Calculated properties

According to DFT (r2SCAN), C on As's site next to interstitial H in CuAu-I ordered InGaAs2 [P-4m2] (In and Ga in alternate (001) planes (the real alloy is mostly random), charge 0, Cs symmetry, local vibrational mode: the 6th highest of 6) (remark: the structure may be metastable in r2SCAN) has a harmonic wavenumber of 397 cm-1, a harmonic wavenumber (D in place of the defect's H) of 383 cm-1 and a harmonic wavenumber (¹³C in place of ¹²C at the defect's C) of 384 cm-1.
At the hybrid DFT (HSE06) level, the Zn–B complex (Zn(Ga)–B(Ga)) in gallium(III) nitride (GaN) (charge 0, spin 1/2, about C1 symmetry, nucleus: Ga with 4 N at 1.94 to 1.96 Å, 3.5 Å from the atom with the most spin) (remark: the isotropic part lacks core polarization) shows a principal ⁶⁹Ga hyperfine value (smallest in size) of -8.76 MHz, a principal ⁶⁹Ga hyperfine value (middle in size) of -10.0 MHz and a principal ⁶⁹Ga hyperfine value (largest in size) of -10.3 MHz.
According to LAK on r2SCAN geometries, a Ga atom (neighbours O at 1.81, 1.84 and 1.86 Å; nearest metal Ga at 2.73 Å; 1.86 Å from the defect) with the most spin in its sphere at an O vacancy with one H 2.2 Å away (charge 0; as H on metal; the missing O was bonded to 2 Ga and 1 Zn; the metals nearest to the vacant site are Ga at 1.8 Å, Ga at 2.0 Å, Zn at 2.4 Å, Ga at 3.1 Å and Ga at 3.1 Å) in amorphous gallium zinc oxide with an atomic Ga:Zn ratio of 5:1 (remark: not checked against measurements; a learned potential made the glass; the isotropic part lacks core polarization; this form is never the stable one in HSE06) has an isotropic ⁶⁹Ga hyperfine coupling of 958 MHz, a principal ⁶⁹Ga hyperfine value (smallest in size) of 890 MHz, a principal ⁶⁹Ga hyperfine value (middle in size) of 894 MHz and a principal ⁶⁹Ga hyperfine value (largest in size) of 1091 MHz.
At the DFT (r2SCAN) level, an O atom (bonded to 3 Ga; to 1 In and 3 Ga without the defect; 2.68 Å from the defect) at interstitial H (charge -1; as a hydroxyl; nearest metals In at 2.6 Å, In at 2.7 Å, In at 2.7 Å, In at 2.7 Å and In at 2.7 Å) in amorphous mixed oxide of indium, gallium and zinc in the atomic proportions 4:1:1 (remark: not checked against measurements; a learned potential made the glass; the structure isn't a minimum in HSE06; it may ionize in a larger cell; metals trap two of the electrons, and in HSE06 such forms are almost never as stable as charge +1; without the cell's charged background, about 0.2 eV higher per unit of positive charge; with the core hole its sign may differ) shows an initial-state O 1s binding-energy shift (relative to its element's mean in the defect-free film) of 0.60 eV and an initial-state O 1s binding-energy shift (relative to the same atom without the defect) of -0.20 eV.
At the DFT (r2SCAN) level, polar orthorhombic (Pca21) HfO2 with Lu on 6.25% of the cation sites and compensating vacancies on 1.56% of the O sites ((001) film at -2% biaxial strain, one quasi-random Hf30Lu2O63 cell, uniform polarization reversal with the polar and spacer layers swapping roles) (remark: the same calculation in r2SCAN+rVV10 missed its lab check; real films switch at far lower fields) shows an intrinsic coercive field from the path's steepest slope (forward) of 15.3 MV/cm and an intrinsic coercive field from the path's steepest slope (backward) of 13.3 MV/cm.
According to DFT (r2SCAN), a periodically ordered alloy containing 1 P_Ge per 16 Ge lattice sites in germanium (Ge) [Fd-3m] (cell formula Ge15P, SG F-43m, charge 0, shear plane (111), shear direction [11-2], other σij = 0) has a true shear stress (at 1.4% shear strain) of 0.38 GPa, a true shear stress (at 3.5% shear strain) of 0.89 GPa, a true shear stress (at 7% shear strain) of 1.65 GPa, a true shear stress (at 10.5% shear strain) of 2.50 GPa, a true shear stress (at 14% shear strain) of 3.31 GPa and a true shear stress (at 17.5% shear strain) of 4.12 GPa.
According to r2SCAN+rVV10, the polar Pca2₁ phase of Hf0.5Zr0.5O2 with 3.12 cat.% Ga and 3.12 cat.% P (stress-free, one SQS (Hf15Zr15GaPO64), homogeneous switching, polar layers become spacers and spacers become polar) has a mean travel of the anions relative to the cations of 0.474 Å and an effective charge of an anion over its travel of -1.94 e.
According to r2SCAN+rVV10, adsorption of MoF6 on bare hexagonal La2O3(0001) (molecular adsorption, coverage 0.83 nm⁻²) (remark: partly dissociated, with a bond stretched by over 18%; at best metastable, as a reacted form is lower in r2SCAN+rVV10; a bond of the surface opens) has a shortest bond from adsorbate F to surface La of 2.47 Å, a shortest bond from adsorbate Mo to surface O of 1.74 Å and a largest change in Mo-F bond length on adsorption of 0.335 Å.